Computed values

MgCd2S3 (No. 31), (1 0 0) surface, 8.2 Å thick film; DFT (PBEsol); surface energy: 0.49 J/m²
TiSiGe (No. 22), (1 1 0) surface, 6.4 Å thick film; vdW-DF-cx; computed E_gap: 0.00 eV
TaNbAl6 (C2/m); DFT (PBEsol); electronic DOS in a window of about ±0.4 eV centered on the Fermi energy: 0.166 states/eV per atom
BAlPSb (No. 25); DFT (r2SCAN) (remark: doubtful); electronic DOS in a window of about ±0.4 eV centered on the Fermi energy: 0.243 states/eV per atom
rhombohedral BN, 2D form, 4-layer; DFT (LDA); m_h* (harmonic average over directions): 1.092 mₑ
ZrTiO4 (I-4m2), Pd substituting for Ti, 11.1% Pd; DFT (PBE); unit cell dimension a: 3.930 angstrom; c-axis length: 10.24 angstrom; average of the 6 shortest interatomic distances from the doping site: 2.033 angstrom; volumetric strain based on volume per atom: 0.362 %
KFe2As2 (No. 139), (1 0 1) surface, 7.2 Å thick film; DFT (LDA) (remark: doubtful: it includes the strain energy of another functional's geometry); surface energy: 1.20 J/m²
ScAg2, thin (001)-oriented layer, around 14 angstroms thick, outermost silver swapped out for copper; PW91; WF: 4.37 eV
Ti2FeCo (No. 123); DFT (LDA) (remark: doubtful: it includes the strain energy of another functional's geometry); formation energy from the elements: -0.44 eV per atom
ZrS2, neutral S vacancy in a sheet, 36-atom cell; PW91; maximum site-projected spin moment: 0.003 μ_B
HfVPt5NiSi8 (Pm); SevenNet-l3i5 (machine-learned potential); formation energy from the elements: -0.62 eV per atom
CoNi2Si6 (No. 71); DFT (PBE); electronic DOS in a window of about ±0.4 eV centered on the Fermi energy: 0.193 states/eV per atom
LaLuO3, thin (11-20)-oriented layer, ~8 Å thick, indexed on the ordered crystal's axes, outermost La replaced by Y; vdW-DF-cx; ionization potential (IP): 4.56 eV
Ga2Al2SbAs3 (No. 42); DFT (PBEsol); m_h* (harmonic average over directions): 0.130 mₑ; G_VRH: 37.62 GPa; Young's modulus (Voigt–Reuss–Hill average): 94.77 GPa; highest zone-center phonon frequency of the computed cell: 357.4 1/cm; ΔH_mix relative to GaAlSb2 (P-4m2) and GaAlAs2 (P-4m2): 17.29 meV/atom
layered hexagonal AlN, (10-10) surface, 14.3 Å thick film; revPBE+D3; computed E_gap: 1.84 eV; vs measured: bulk AlN (P63mc): band gap = 6.28 eV
GaAl7 (Cmmm), Si substituting for Ga, 1 in 4; revPBE+D3(BJ); electronic DOS in a window of about ±0.4 eV centered on the Fermi energy: 0.379 states/eV per atom
fluorite-type CoSi2 (Fm-3m), (111) surface, 15.3 Å film; DFT (PBE) (remark: doubtful: it includes the strain energy of another functional's geometry); surface energy: 1.47 J/m²
GaBAs2 (P3m1), Te substituting for As (next to 4 B), 25% Te; DFT (PBE) (remark: doubtful); electronic DOS in a window of about ±0.4 eV centered on the Fermi energy: 0.170 states/eV per atom
Li2La2Si2Ge (No. 36); DFT (PBEsol); average volume per atom: 20.6 Å³ per atom
MgCdZnO3 (No. 44), neutral hydrogen interstitial defect, relative to the pure elements, supercell of 30 atoms; LAK (remark: doubtful: it includes the strain energy of another functional's geometry); defect formation energy: 0.90 eV
Sn3GeO8 (No. 3), gallium incorporated on the tin sublattice (site 1 of 3), 1 in every 6 substituted; DFT (PBEsol); M_tot per cell: 1 μ_B; maximum site-projected spin moment: 0.144 μ_B
CdZn3S2Se2 (No. 35); DFT (r2SCAN) (remark: doubtful: it includes the strain energy of another functional's geometry); formation energy from the elements: -0.87 eV per atom
Janus SnSSe (No. 156); PBE+D3; average volume per atom: 25.0 Å³ per atom
Pd4S (No. 114), (1 0 0) surface, 7.7 Å thick film; PBE+rVV10L (remark: doubtful: it includes the strain energy of another functional's geometry); surface energy: 1.53 J/m²